With RPBE, we obtain for an O adatom on Zr(0001) (remark: not checked against measurements; the program warned about an electronic state; the slab's magnetism may be an artefact) an adatom adsorption energy, E$_{ads}$ = E(slab+atom) − E(slab) − E(atom) of -8.477 eV.
With transition-state theory on rev-vdW-DF2 with r2SCAN+rVV10's prefactor, we obtain for a single Ti adatom on bare InP(110) (remark: the same calculation in r2SCAN+rVV10 missed its lab check on barriers; the adatom is metastable, as it's lower once it enters or rearranges the surface; it lies within the top layers, so is no ordinary adatom; assumes that the spin changes freely along the path) a single-path hopping rate in the second most favourable direction at 25 °C of 7.2e-28 s⁻¹, a single-path hopping rate in the second most favourable direction at 100 °C of 8.9e-20 s⁻¹, a single-path hopping rate in the second most favourable direction at 250 °C of 1.5e-10 s⁻¹ and a single-path hopping rate in the second most favourable direction at 400 °C of 2e-05 s⁻¹.
Calculations on a surface O atom (bonded to H and 3 Hf; donating an H bond to Cl; 2.5 Å below the adsorbate-free surface's top heavy atom) beside intact adsorbed SiMeCl3 on amorphous HfO2 with 6.7 OH per nm² (coverage 0.84 per nm²) with r2SCAN on r2SCAN+rVV10 geometries (remark: one small patch, and a learned potential made the glass; at best metastable, as a reacted form is lower; a bond of the surface opens) yield a Q$_{Bader}$ of O (ground state) of -1.38 e and a Bader charge on O in the core-hole state, including the charge of the hole of -0.89 e.
Calculations on dissolved Ir in Ta (Im-3m) with optB86b-vdW on r2SCAN geometries (remark: the same calculation in r2SCAN missed its lab check) yield a Q$_{int}$ (equilibrium, from the most stable site) of 4.76 eV.
With r2SCAN with HSE06 band edges, we obtain for a substitutional barium impurity at the zinc site ($\mathrm{Ba_{Zn}}$) in MgZn$_7$Se$_8$ (F$\bar{4}$3m, cubic) (chemically ordered alloy, 4b site, 4 Se neighbors, mean bond length 2.47 Å) a maximum stable charge state of 1 e and a lowest thermodynamically stable charge state of 0.00 e.
Calculations on a substitutional iridium impurity at the aluminum site ($\mathrm{Ir_{Al}}$) in GaAl$_3$P$_4$ (P$\bar{4}$3m, cubic) (ordered alloy) with r2SCAN with HSE06 band edges (remark: such peaks were too low in GaN) yield a peak emission energy E$_{em}$ for electron capture at charge +1 (if radiative) of 1.10 eV.
Calculations on a surface Al atom (bonded to 3 O, and to N of the adsorbate; 0.4 Å above the adsorbate-free surface's top heavy atom; Al-O 1.72 to 1.73 Å, Al-adsorbate N 1.99 Å) beside intact adsorbed Ta(NMe2)5 on bare alpha-Al$_2$O$_3$ (0001) (0.73 nm⁻² coverage) with PBEsol ΔSCF on r2SCAN+rVV10 geometries (remark: its lab check passed, but had no case like this; partly dissociated, with a bond stretched by over 18%; its calibration, in a metal, may not carry over; at best metastable, as a reacted form is lower) yield an Al 2p3/2 binding energy (referenced to the vacuum level of the adsorbate-free surface, calibrated to one measured line) of 77.91 eV.
Calculations on the prereaction complex for gas-phase formation of PtF$_5$I and HF from PtF$_6$ and HI by protonolysis (2S+1 = 3) with ωB97X-D3(BJ) yield a Pt–F distance (bond broken in the reaction) of 2.00 angstrom, a MBO of the Pt–F bond that breaks in the reaction of 0.45, a H–I distance (bond broken in the reaction) of 1.62 angstrom, a MBO of the H–I bond that breaks in the reaction of 0.96, a d(Pt–I) for the bond formed by the reaction of 3.54 angstrom and a Pt-I Mayer bond order (bond formed by the reaction) of 0.00.
Calculations on a hafnium–hafnium defect pair ($\mathrm{Hf_{Si}}$–$\mathrm{Hf_{Si}}$) in α-quartz SiO$_2$ (P3$_2$21, trigonal) (charge +1, spin 1/2, about C1 symmetry, nucleus: Hf with 6 O at 1.90 to 2.84 Å, part of the defect, 2.14 Å from the atom with the most spin) with r2SCAN on HSE06 geometries (remark: the isotropic part lacks core polarization) yield an A$_{iso}$(¹⁷⁷Hf) of -31.4 MHz and a dipolar ¹⁷⁷Hf hyperfine coupling constant T (A∥ = a$_{iso}$ + 2T) of -0.30 MHz.
Calculations on a C atom (bonded to 3 H and N; one of 6 alike) of intact adsorbed SiH(NMe2)3 on pristine RuAl(110) (1.00 nm⁻² coverage) with r2SCAN ΔSCF on r2SCAN+rVV10 geometries (remark: not checked against measurements; at best metastable, as a reacted form is lower; the hole is probably overscreened in this small cell) yield a C 1s CLS (ref.: C bonded to 3 H and N in SiH(NMe2)3 gas, WF of adsorbate-free surface added) of -0.35 eV.
Calculations on Zn2SnO4 (P4122) with Ge on 6.25% of the Sn sites (7.7×10²⁰ cm⁻³) (periodic array of neutral dopants, at the undoped r2SCAN lattice, no spin-orbit coupling) with r2SCAN meta-GGA (remark: the same calculation in HSE06 missed its lab check) yield a calculated doping-induced band gap change between the host-like band edges of -0.014 eV.
With ωB97X-D3(BJ), we obtain for the reactant complex of the gas-phase oxidative addition Ru(tmm)(CO)2 + SiHCl3 → RuH(SiCl3)(tmm)(CO)2 (singlet; tmm: trimethylenemethane) a Si–H distance (bond broken in the reaction) of 1.46 angstrom, a MBO of the Si–H bond that breaks in the reaction of 0.95, a d(Ru–Si) for the bond formed by the reaction of 3.47 angstrom, a Ru-Si Mayer bond order (bond formed by the reaction) of 0.04, a d(Ru–H) for the bond formed by the reaction of 3.39 angstrom and a Ru-H Mayer bond order (bond formed by the reaction) of 0.00.
Calculations on a platinum–antimony defect pair ($\mathrm{Pt_{Si}}$–$\mathrm{Sb_{Si}}$) in diamond cubic Si (charge 0, spin 1/2, about Cs symmetry, nucleus: Sb with 3 Si at 2.52 to 2.53 Å and 1 Pt at 2.55 Å, part of the defect, 2.55 Å from the atom with the most spin) with HSE06 hybrid DFT yield an e²qQ/h for ¹²¹Sb of 311 MHz, an asymmetry parameter of the electric-field-gradient (EFG) tensor of 0.04, a spin-up minus spin-down electron count in the atom's Voronoi cell of 0.014 electrons, a PAW-sphere s spin population of the atom of -0.002 electrons, a spin-up minus spin-down p occupation in the atom's PAW sphere of -0.004 electrons and a d-orbital spin population in the atom's PAW sphere of 0.007 electrons.
Calculations on the reaction CH3CH2OH* → CH3CHOH* + H* on Ru(0001) precovered with 0.6 cymene per nm² (1.59 nm² cell, cymene: p-cymene) with rev-vdW-DF2 (remark: this method missed its lab check on clean surfaces' barriers; any barrier to entering the layer is left out) yield an E$_{TS}$ − E(gas-phase reactant) of -0.10 eV.
With HSE06 on r2SCAN geometries, we obtain for an interstitial Ti in organosilicate glass (SiCOH) with a methyl-to-Si ratio of 1 (ε$_F$ = E$_g$/2, referenced to the VBM) (remark: not checked against measurements; the glass is a bond-switching model; a higher charge may be more stable; no lower charge was tried) an energetically favored charge state of 1 e.
With r2SCAN on HSE06 geometries, we obtain for a scandium–vacancy defect pair ($\mathrm{Sc_{Hf}}$–$\mathrm{V_{O}}$) in HfZrO$_4$ (Pc, monoclinic) (polar orthorhombic phase, Hf and Zr in alternate (001) planes, charge +2, spin 1/2, on the O site with 2 Hf and 1 Zr at a mean 2.11 Å, about C1 symmetry, nucleus: Hf with 7 O at 2.06 to 2.26 Å, 3.16 Å from the atom with the most spin) (remark: the isotropic part lacks core polarization) an A$_{iso}$(¹⁷⁷Hf) of -1.67 MHz and a dipolar ¹⁷⁷Hf hyperfine coupling constant T (A∥ = a$_{iso}$ + 2T) of 0.35 MHz.
With r2SCAN meta-GGA, we obtain for brittle cleavage parallel to the (11$\bar{2}$0) crystallographic plane of IrAl$_3$ (P6$_3$/mmc, hexagonal) (structure type: Na$_3$As) (remark: this method missed its lab check; leaves out plastic flow and lattice trapping) a lowest mode-I Griffith critical stress intensity K$_G$ among all crack-front directions of 0.59 MPa m^0.5 and an ideally brittle (Griffith) mode I toughness, maximised over crack front orientation of 0.76 MPa m^0.5.
With r2SCAN meta-GGA, we obtain for interstitial Fe in rutile GeO2 (P42/mnm) (in the lowest form on its migration path) (remark: the supercell may bias an open shell's anisotropy; not checked against measurements) a minimum eigenvalue of the elastic dipole tensor P(q = +2), electron chemical potential at the VBM (positive for a defect that expands the host) of 9.6 eV, an intermediate principal component of the defect elastic dipole in charge state +2, Fermi energy at the valence-band maximum, positive for a defect that expands the host of 14.1 eV and a highest elastic dipole principal value for the defect with charge +2, Fermi level at the top of the valence band (expansion positive) of 32.4 eV.
With RPBE//rev-vdW-DF2, we obtain for the reaction Si2H6* → 2 SiH3* on Co/Si-terminated CoSi(100) precovered with 1.3 iPr-amd per nm² (1.56 nm² cell, iPr-amd: N,N'-diisopropylacetamidinate) (remark: the barrier may be too high, as the path starts above the reactants' lowest state; the clean surface's cell may differ in width) a TS energy shift, covered minus clean surface, gas-referenced of 1.14 eV.
Calculations on Bi on P's site in In4AsP3 (P-43m) (an ordered alloy, with the pure elements as reservoirs) with HSE06 hybrid DFT (remark: not checked against measurements) yield a midgap formation energy of 1.12 eV, a q minimizing the formation energy E$_f$(q) at E$_F$ = E$_g$/2 above the VBM of 0.00 e and a defect formation energy ΔH$_D$,q (q = 0, E$_F$ = E$_V$) of 1.12 eV.
Calculations on [Hf(C$_6$H$_5$O$_3$)(OH)(H$_2$O)$_4$]2+ in water (pentagonal bipyramidal, singlet, ligand bound by 1 carbonyl O and 1 phenolic O; ligand, in any protonation state: maltolate) with B3LYP-D4/C-PCM with no outer waters yield a r(Hf–O_phenolic) of 2.109 angstrom, a r(Hf–O), ligand carbonyl of 2.183 angstrom, a Hf–OH distance of 1.928 angstrom, a shortest Hf–O(aqua) bond length of 2.250 angstrom and a longest Hf–water bond distance of 2.301 angstrom.
With PBE0-D3(BJ)/SMD//B3LYP-D4, we obtain for the aqueous cleavage of the Ge-H bond of GeF3-H by F⁻ (3 further explicit waters, etchant at 1 mol/L, associative path) (remark: this method missed its lab check; ωB97M-V's barriers for Ge and SiGe are far above those from measured etch rates) a log10 of the Eyring rate constant per bond (s⁻¹) at 25 °C and 1 M etchant of -3.3.
Calculations on an O atom (in C2H3O2; bonded to C, and to 2 La of the surface; accepting an H bond from O) of the adsorbed product of the step OH* + AcOH → OAc* + H2O on hydroxyl-covered hexagonal La$_2$O$_3$(0001) bearing 10.0 OH groups per square nanometer (0.83 nm⁻² coverage) with HSE06 ΔSCF on r2SCAN+rVV10 geometries (remark: its lab check passed, but had no case like this; one of several forms of this termination; the surface is metastable, as it has a lower form; the product may have lower forms; a little less sure, as it converged slowly) yield an O 1s binding energy (referenced to the vacuum level of the adsorbate-free surface, calibrated to one measured line) of 535.60 eV.
With LAK on r2SCAN geometries, we obtain for an O atom (bonded to 1 In, 1 Ga and 2 Zn; 3.11 Å from the defect) at interstitial H (charge -1; as H on metal; nearest metals Ga at 1.6 Å, In at 1.9 Å, Zn at 2.7 Å, Zn at 3.0 Å and Ga at 3.2 Å) in a-In–Ga–Zn–O with cation ratio In:Ga:Zn = 2:1:3 (remark: such values missed their lab check; a learned potential made the glass; usually not the lowest form at this charge) a ¹⁷O quadrupolar coupling constant C_Q of 2.45 MHz.
Calculations on a substitutional palladium impurity at the aluminum site ($\mathrm{Pd_{Al}}$) in CuAu-ordered GaAlAs$_2$ (ordered alloy) with r2SCAN with HSE06 band edges yield a ZPL position for electron capture by a center of charge 0 of 0.96 eV, a reorganization energy for electron capture by the q = 0 defect of 0.20 eV, an average phonon energy for electron capture in charge state 0 of 24 meV, a lower-bound Huang-Rhys factor for capture of an electron by the defect with charge 0 of 8.2, a classical activation energy for non-radiative electron capture by a centre of charge 0 of 0.73 eV and a spectral width of the emission at T = 300 K (e⁻ capture, initial q = 0) of 0.25 eV.
Calculations on CH$_3$OH* on CH$_2$CHCH$_2$-precovered Ir(211), 1.8 CH$_2$CHCH$_2$ nm⁻² (1.09 nm² of surface per periodic cell) with rev-vdW-DF2 (remark: this method missed its lab check on clean surfaces) yield a chemisorption or physisorption energy (negative if bound) of -0.74 eV and a shift in adsorption energy vs. the clean surface (positive if weaker) of 0.17 eV.
With r2SCAN meta-GGA, we obtain for an O atom (bonded to 2 In and 1 Zn; 3.98 Å from the defect) at interstitial H (charge +1; as a hydroxyl; nearest metals Zn at 2.4 Å, Zn at 2.4 Å, Zn at 2.7 Å, In at 2.8 Å and Ga at 2.9 Å) in amorphous InGaZnO4 of low density (5.24 g/cm³) (remark: such values missed their lab check; a learned potential made the glass; includes a lasting rearrangement of the glass) a ¹⁷O quadrupolar coupling constant C_Q of 5.15 MHz and an EFG tensor asymmetry of 0.34.
With B3LYP-D4/C-PCM, we obtain for the intermediate in the aqueous cleavage of the Ge-Si bond of GeH(SiH3)2-SiH3 (a cluster model of SiGe) by F⁻ with NH4⁺ (3 further explicit waters, etchant at 1 mol/L, its parts already together, direct path with no adduct; at this point: with the bond broken and a new group on the center) a r(Ge–Si_leaving) of 4.392 angstrom.
Calculations on Zr substitution for Cu at the (112)[1$\bar{1}$0] symmetric tilt GB in CuAl$_2$ (θ phase) (Cu substitutional site, 0.4 Å off the boundary plane, 1 solute/0.83 nm²) with r2SCAN meta-GGA (remark: not checked against measurements; the solute relaxes over 1 Å off that site) yield a segregation energy relative to a substitutional site in bulk CuAl$_2$ (negative = favorable segregation) of -1.47 eV.
With rev-vdW-DF2, we obtain for ZrSSe on ZrS$_2$ with the Se plane at the interface (Se-Zr-S upward), sliding from AbC AbC to AbC BcA stacking (stacking listed bottom to top, anions in uppercase, layers strained to a common in-plane lattice constant) (remark: not checked against measurements) a lattice constant of 3.685 angstrom, a Δ(V$_{vac}$,top − V$_{vac}$,bottom) of 42.8 mV and a 2D switchable OOP polarization (half the absolute change in dipole moment per area) of 0.190 pC/m.
With r2SCAN meta-GGA, we obtain for an O atom (bonded to 4 In; 2.50 Å from the defect) at an O vacancy (charge +2; the missing O was bonded to 4 In; nearest metals In at 2.1 Å, In at 2.2 Å, In at 2.5 Å, In at 2.7 Å and In at 3.0 Å) in a-In–Ga–Zn–O with cation ratio In:Ga:Zn = 10:1:1 (remark: such values missed their lab check; a learned potential made the glass; includes a lasting rearrangement of the glass) a ¹⁷O quadrupolar coupling constant C_Q of -0.99 MHz and an EFG tensor asymmetry of 0.84.
Calculations on an added helium atom in amorphous WN (mean over cells, most stable site half filled in equilibrium with ideal He gas) with PBEsol on rescaled r2SCAN geometries (remark: not checked against measurements; a learned potential made the glass) yield a log₁₀[p$_{gas}$(25 °C)/bar] of 18.8, a log₁₀[p$_{gas}$(100 °C)/bar] of 16.2 and a log₁₀[p$_{gas}$(400 °C)/bar] of 11.6.